| formula | space group | system | method | remark | result |
|---|---|---|---|---|---|
| TiSi2 (titanium disilicide) | #63 | unsupported 0.9-nm-thick nanosheet with (010) faces, made, 6-atomic-layer slab, Si-terminated on both sides, unrelaxed spacing of 1.99 Å to the subsurface Ti layer | DFT (r2SCAN) | - | density of states at the Fermi level 0.621 states/(eV atom) |
| Mo2N (dimolybdenum nitride) | #141 | N lattice sites left vacant at random, 6.2 defects per 100 lattice sites, i.e. 19% of the N sublattice | DFT (PBEsol) | the perfect host distorts too; even the perfect host changes shape in PBEsol, so it may not keep this structure | density of states at the Fermi level 0.56 states/(eV atom) |
| Ir (iridium) | #225 | random distribution of interstitial oxygen, N_defects/N_sites = 2.9/100 | DFT (PBEsol) | - | density of states at the Fermi level 0.90 states/(eV atom) |
| CoSi2 (cobalt disilicide) | #225 | B randomly substituted for Si, 2.9 defects per 100 lattice sites, i.e. 4% of the Si sublattice | LDA on PBEsol geometries | - | density of states at the Fermi level 0.33 states/(eV atom) |
| Ir65Al35 (amorphous) | - | melt-and-quench method | DFT (PBEsol) | a learned potential made the glass | density of states at the Fermi level 0.65 states/(eV atom) |
| RuAl (ruthenium monoaluminide) | #221 | unsupported 1.48-nm-thick nanosheet with (110) faces, made, 7 monolayers | RPBE on rescaled r²SCAN geometries | functionals differ widely on its moments | density of states at the Fermi level 0.862 states/(eV atom) |
| TaP | I41md | free-standing 2.28 nm thick (001) film, 16 atomic layers, unlike faces with the top one Ta-terminated | RPBE on rescaled r²SCAN geometries | functionals differ widely on its moments | density of states at the Fermi level 0.286 states/(eV atom) |
| Rh (metallic rhodium) | #225 | unsupported 1.33-nm-thick nanosheet with (100) faces, made, 7 monolayers | DFT (r2SCAN) | - | density of states at the Fermi level 1.30 states/(eV atom) |
| Al3Sc | Pm-3m | free-standing 0.61 nm diameter [111] nanowire, 12 atoms per repeat, as Al9Sc3 | PBEsol on rescaled r²SCAN geometries | functionals differ widely on its moments | density of states at the Fermi level 1.02 states/(eV atom) |
| NiSi (nickel monosilicide) | #62 | unsupported 0.67-nm-thick nanosheet with (010) faces, made, 4 atomic planes, ordered array of 3.5 F adatoms per nm² on the upper surface | RPBE on rescaled r²SCAN geometries | - | density of states at the Fermi level (per atom of the conductor) 0.397 states/(eV atom) |
| Ta (elemental tantalum) | #229 | unsupported 0.48-nm-thick nanosheet with (111) faces, made, 5 monolayers | DFT (r2SCAN) | magnetic here, unlike the bulk, perhaps spuriously; functionals differ widely on its moments | density of states at the Fermi level 0.722 states/(eV atom) |
| NiAl (nickel monoaluminide) | #221 | Ni lattice sites left vacant at random, 2.8 defects per 100 lattice sites, i.e. 6% of the Ni sublattice | DFT (PBEsol) | - | density of states at the Fermi level 0.39 states/(eV atom) |
| Os | P63/mmc | free-standing 0.47 nm thick (10-10) film, 4 atomic layers, both faces Os-terminated and cut 0.79 Å above the next layer | PBEsol + non-self-consistent spin-orbit coupling on rescaled r²SCAN geometries | - | density of states at the Fermi level 1.08 states/(eV atom) |
| Cu | Fm-3m | free-standing 0.85 nm diameter [111] nanowire, 31 atoms per repeat | RPBE on rescaled r²SCAN geometries | - | density of states at the Fermi level 0.466 states/(eV atom) |
| TiN (titanium(III) nitride) | #225 | O randomly substituted for N, 12.0 defects per 100 lattice sites, i.e. 24% of the N sublattice | DFT (PBEsol) | - | density of states at the Fermi level 0.44 states/(eV atom) |
| MoP (molybdenum monophosphide) | #187 | unsupported 1.43-nm-thick nanosheet with (0001) faces, made, 9-layer slab, Mo-terminated on both sides | PBEsol + non-self-consistent spin-orbit coupling on rescaled r²SCAN geometries | - | density of states at the Fermi level 0.604 states/(eV atom) |
| Au (gold) | #225 | unsupported 1.24-nm-thick nanosheet with (100) faces, made, 6 monolayers | PBEsol on rescaled r²SCAN geometries | - | density of states at the Fermi level 0.293 states/(eV atom) |
| AlIr | #221 | random distribution of interstitial nitrogen, defect-to-lattice-site ratio 2.8:100, DFT site search used to set the initial position | LDA on PBEsol geometries | the interstitials may not be on their most stable site; many interstitials left their starting site | density of states at the Fermi level 0.20 states/(eV atom) |
| WSi2 (tungsten silicide) | #139 | free-standing [001] nanowire (d = 0.77 nm), wire stoichiometry W9Si18, 27 atoms in the 1D unit cell | PBEsol on rescaled r²SCAN geometries | run without spin, though it may be magnetic | density of states at the Fermi level 0.867 states/(eV atom) |
| CuAl2 | I4/mcm | free-standing 1.84 nm thick (110) film, 17 atomic layers, both faces Al-terminated and cut 1.35 Å above the next Al layer, with 4.9 F atoms/nm² adsorbed in an ordered layer on the top face | DFT (r2SCAN) | - | density of states at the Fermi level (per atom of the conductor) 0.313 states/(eV atom) |
| Al3Zr (zirconium trialuminide) | #139 | Al randomly substituted for Zr, D023 phase, concentration of 12% on the Zr sublattice, or 2.9 per 100 total lattice sites | LDA on PBEsol geometries | - | density of states at the Fermi level 0.30 states/(eV atom) |
| Al3Ti (titanium trialuminide) | #139 | free-standing [100] nanowire (d = 0.79 nm), D022 structure, 12 atoms per repeat, as Al9Ti3 | RPBE on rescaled r²SCAN geometries | - | density of states at the Fermi level 0.540 states/(eV atom) |
| Ru | P63/mmc | free-standing 0.64 nm thick (0001) film, 3 atomic layers, with 7.9 Cl atoms/nm² adsorbed in an ordered layer on the top face | DFT (r2SCAN) | - | density of states at the Fermi level (per atom of the conductor) 0.767 states/(eV atom) |
| Ta30Si45N25 (amorphous) | - | melt-and-quench method | LDA on PBEsol geometries | a learned potential made the glass | density of states at the Fermi level 0.34 states/(eV atom) |
| PtSi (platinum monosilicide) | #62 | Si randomly substituted for Pt, 3.0 defects per 100 lattice sites, i.e. 6% of the Pt sublattice | DFT (PBEsol) | the perfect host distorts too; many defects may have changed form on relaxing | density of states at the Fermi level 0.26 states/(eV atom) |
| WC (tungsten monocarbide) | #187 | S randomly substituted for C, 2.9 defects per 100 lattice sites, i.e. 6% of the C sublattice | LDA on PBEsol geometries | - | density of states at the Fermi level 0.11 states/(eV atom) |
| HfN (hafnium(III) nitride) | #225 | S randomly substituted for N, 2.9 defects per 100 lattice sites, i.e. 6% of the N sublattice | r²SCAN on PBEsol geometries | - | density of states at the Fermi level 0.29 states/(eV atom) |
| NbAs | I41md | free-standing 1.18 nm thick (001) film, 8 atomic layers, unlike faces with the top one Nb-terminated | DFT (r2SCAN) | magnetic here, unlike the bulk, perhaps spuriously | density of states at the Fermi level 0.293 states/(eV atom) |
| RhAl (rhodium aluminide) | #221 | free-standing [100] nanowire (d = 1.16 nm), wire stoichiometry Al12Rh12, 24 atoms in the 1D unit cell | PBEsol on rescaled r²SCAN geometries | - | density of states at the Fermi level 0.401 states/(eV atom) |
| NiSi2 (nickel disilicide) | #225 | unsupported 4.97-nm-thick nanosheet with (111) faces, made, 48-atomic-layer slab, Si-terminated on both sides, unrelaxed spacing of 0.78 Å to the subsurface Ni layer | DFT (r2SCAN) | - | density of states at the Fermi level 0.272 states/(eV atom) |
| TiAl2 | #65 | Ti randomly substituted for Al, 6.2 defects per 100 lattice sites, i.e. 9% of the Al sublattice | DFT (PBEsol) | run without spin, though such a defect may be magnetic | density of states at the Fermi level 0.66 states/(eV atom) |
| TiSi (titanium monosilicide) | #62 | free-standing [100] nanowire (d = 0.59 nm), wire stoichiometry Ti6Si6, 12 atoms in the 1D unit cell | DFT (r2SCAN) | partly reconstructed from the ideal cut; magnetic here, unlike the bulk, perhaps spuriously | density of states at the Fermi level (broadened, with the Fermi level inside its gap) 0.0022 states/(eV atom) |